Calculated properties

Calculations on the Ni<sub>Al</sub> defect in Al<sub>4</sub>Sb<sub>3</sub>As (space group P-43m) (ordered alloy, chemical potentials referenced to the elemental phases) with HSE06 hybrid DFT (remark: a hybrid suits this metal reservoir poorly; not checked against measurements) yield a formation energy with Fermi level in mid gap of 1.17 eV, a most stable charge with Fermi level in mid gap of -1 e, a formation energy with Fermi level at valence band top (charge 0) of 1.79 eV, a formation energy with Fermi level at valence band top (charge -1) of 1.89 eV and a formation energy with Fermi level at valence band top (charge -2) of 3.22 eV. Calculations on interstitial Fe in WO3 (space group P21/c) (with the pure elements as reservoirs) with HSE06 hybrid DFT (remark: a lower state may be missing; a hybrid suits this metal reservoir poorly; not checked against measurements) yield a formation energy with Fermi level in mid gap of -3.85 eV, a most stable charge with Fermi level in mid gap of 3 e, a formation energy with Fermi level at valence band top (charge +4) of -9.13 eV, a formation energy with Fermi level at valence band top (charge +3) of -8.60 eV, a formation energy with Fermi level at valence band top (charge +2) of -6.29 eV and a formation energy with Fermi level at valence band top (charge +1) of -3.31 eV. Calculations on Bi on As's site in monoclinic As2Se3 (space group P21/c) (on the 4e site with 3 Se neighbours at a mean 2.43 Å, with the pure elements as reservoirs) with HSE06 hybrid DFT (remark: not checked against measurements) yield a formation energy with Fermi level in mid gap of -0.28 eV, a most stable charge with Fermi level in mid gap of 0.00 e and a formation energy with Fermi level at valence band top (charge 0) of -0.28 eV. With r²SCAN with HSE06 band edges, we obtain for the Se<sub>O</sub> defect in tetragonal PbTiO<sub>3</sub> (Wyckoff 1b, 1 × Ti at ⟨d⟩ = 1.76 Å, all Δμ = 0 relative to the elements) (remark: not checked against measurements) a formation energy with Fermi level in mid gap of 4.03 eV and a most stable charge with Fermi level in mid gap of 0.00 e. With rev-vdW-DF2 with HSE06 band edges, we obtain for the C<sub>As</sub> defect in Al<sub>2</sub>SbAs (space group P-4m2) (ordered alloy, chemical potentials referenced to the elemental phases) (remark: not checked against measurements) a formation energy with Fermi level in mid gap of 1.83 eV and a most stable charge with Fermi level in mid gap of -1 e. Calculations on the Pd<sub>La</sub> defect in rhombohedral LaAlO<sub>3</sub> (space group R-3c) (chemical potentials referenced to the elemental phases) with HSE06 hybrid DFT (remark: a hybrid suits this metal reservoir poorly; not checked against measurements) yield a formation energy with Fermi level in mid gap of 9.20 eV, a most stable charge with Fermi level in mid gap of -2 e, a formation energy with Fermi level at valence band top (charge +1) of 9.70 eV, a formation energy with Fermi level at valence band top (charge 0) of 10.51 eV, a formation energy with Fermi level at valence band top (charge -1) of 12.30 eV and a formation energy with Fermi level at valence band top (charge -2) of 14.68 eV. Calculations on Sr on Ge's site in α-GeSe (space group Pnma) (with the pure elements as reservoirs) with rev-vdW-DF2 with HSE06 band edges (remark: not checked against measurements) yield a formation energy with Fermi level in mid gap of -3.21 eV and a most stable charge with Fermi level in mid gap of 0.00 e. Calculations on the Mo<sub>In</sub> defect in indium aluminum phosphide InAlP<sub>2</sub> (space group P-4m2) (chemical potentials referenced to the elemental phases) with rev-vdW-DF2 with HSE06 band edges (remark: not checked against measurements) yield a formation energy with Fermi level in mid gap of 2.24 eV and a most stable charge with Fermi level in mid gap of 1 e. Calculations on the W<sub>Ga</sub> defect in gallium aluminum antimonide GaAlSb<sub>2</sub> (space group P-4m2) (ordered alloy, chemical potentials referenced to the elemental phases) with r²SCAN+rVV10 with HSE06 band edges (remark: not checked against measurements) yield a formation energy with Fermi level in mid gap of 4.00 eV and a most stable charge with Fermi level in mid gap of 1 e. Calculations on the Mo<sub>i</sub> defect in Bi<sub>3</sub>SbTe<sub>6</sub> (space group R-3m) (ordered alloy, chemical potentials referenced to the elemental phases) with HSE06 hybrid DFT (remark: a lower state may be missing; a hybrid suits this metal reservoir poorly; not checked against measurements) yield a formation energy with Fermi level in mid gap of 1.45 eV, a most stable charge with Fermi level in mid gap of 3 e, a formation energy with Fermi level at valence band top (charge +3) of 0.37 eV, a formation energy with Fermi level at valence band top (charge +2) of 0.90 eV, a formation energy with Fermi level at valence band top (charge +1) of 1.54 eV and a formation energy with Fermi level at valence band top (charge 0) of 2.26 eV. With HSE06 hybrid DFT, we obtain for Er on Zn's site in MgZn7Se8 (space group F-43m) (an ordered alloy, on the 4b site with 4 Se neighbours at a mean 2.47 Å, with the pure elements as reservoirs) (remark: the guest's 4f shell is frozen; not checked against measurements) a formation energy with Fermi level in mid gap of -1.82 eV, a most stable charge with Fermi level in mid gap of 1 e and a formation energy with Fermi level at valence band top (charge +1) of -3.07 eV. Calculations on the As<sub>i</sub> defect in B-Ta<sub>2</sub>O<sub>5</sub> (chemical potentials referenced to the elemental phases) with HSE06 hybrid DFT (remark: a lower state may be missing; an unsure finite-size correction; not checked against measurements) yield a formation energy with Fermi level in mid gap of 0.29 eV. Calculations on the Ru<sub>i</sub> defect in CdI2-type HfS<sub>2</sub> (chemical potentials referenced to the elemental phases) with HSE06 hybrid DFT (remark: a lower state may be missing; a hybrid suits this metal reservoir poorly; not checked against measurements) yield a formation energy with Fermi level in mid gap of -0.30 eV, a most stable charge with Fermi level in mid gap of 2 e, a formation energy with Fermi level at valence band top (charge +2) of -2.16 eV, a formation energy with Fermi level at valence band top (charge 0) of 1.08 eV and a formation energy with Fermi level at valence band top (charge -1) of 2.84 eV. Calculations on the C<sub>Al</sub> defect in luzonite Ga<sub>3</sub>AlAs<sub>4</sub> (space group P-43m) (ordered alloy, chemical potentials referenced to the elemental phases) with r²SCAN with HSE06 band edges (remark: not checked against measurements) yield a formation energy with Fermi level in mid gap of 5.20 eV and a most stable charge with Fermi level in mid gap of 1 e. With r²SCAN+rVV10 with HSE06 band edges, we obtain for the Ir<sub>Mo</sub> defect in rhombohedral MoS<sub>2</sub> (under the most favourable growth conditions for the dopant, Δμ_Ir = -0.39 eV and Δμ_Mo = -1.77 eV relative to the elemental phases) (remark: not checked against measurements) a formation energy with Fermi level in mid gap of 2.99 eV. Calculations on the Au<sub>i</sub> defect in indium antimonide InSb (chemical potentials referenced to the elemental phases) with HSE06 hybrid DFT (remark: an unsure finite-size correction; a lower state may be missing; not checked against measurements) yield a formation energy with Fermi level in mid gap of 0.93 eV, a most stable charge with Fermi level in mid gap of 1 e and a formation energy with Fermi level at valence band top (charge +1) of 0.75 eV. Calculations on the K<sub>Nb</sub> defect in ferroelectric LiNbO<sub>3</sub> (chemical potentials referenced to the elemental phases) with rev-vdW-DF2 with HSE06 band edges (remark: not converged with the cell's size; not checked against measurements) yield a formation energy with Fermi level in mid gap of 9.49 eV and a most stable charge with Fermi level in mid gap of -4 e. Calculations on the Ru<sub>i</sub> defect in rhombohedral BaTiO<sub>3</sub> (chemical potentials referenced to the elemental phases) with rev-vdW-DF2 with HSE06 band edges (remark: a lower state may be missing; not checked against measurements) yield a formation energy with Fermi level in mid gap of 4.94 eV and a most stable charge with Fermi level in mid gap of 3 e. Calculations on the B<sub>i</sub> defect in orthorhombic Sb<sub>2</sub>Se<sub>3</sub> (chemical potentials referenced to the elemental phases) with r²SCAN+rVV10 with HSE06 band edges (remark: a lower state may be missing; not checked against measurements) yield a formation energy with Fermi level in mid gap of 0.83 eV and a most stable charge with Fermi level in mid gap of 1 e. Calculations on Rh on In's site in InAl3P4 (space group P-43m) (an ordered alloy, with the pure elements as reservoirs) with rev-vdW-DF2 with HSE06 band edges (remark: not checked against measurements) yield a formation energy with Fermi level in mid gap of 1.61 eV and a most stable charge with Fermi level in mid gap of 0.00 e. Calculations on Pd on Zr's site in HfZrO4 (space group Cmmm) (with the pure elements as reservoirs) with r²SCAN with HSE06 band edges (remark: not checked against measurements) yield a formation energy with Fermi level in mid gap of 10.10 eV and a most stable charge with Fermi level in mid gap of -2 e. With rev-vdW-DF2 with HSE06 band edges, we obtain for the Cu<sub>i</sub> defect in hafnon (HfSiO<sub>4</sub>) (chemical potentials referenced to the elemental phases) (remark: a lower state may be missing; not checked against measurements) a formation energy with Fermi level in mid gap of 3.44 eV and a most stable charge with Fermi level in mid gap of 1 e. Calculations on C on Si's site in ZrSiO4 (space group I41/amd) (with the pure elements as reservoirs) with r²SCAN with HSE06 band edges (remark: not checked against measurements) yield a formation energy with Fermi level in mid gap of 6.34 eV and a most stable charge with Fermi level in mid gap of 0.00 e.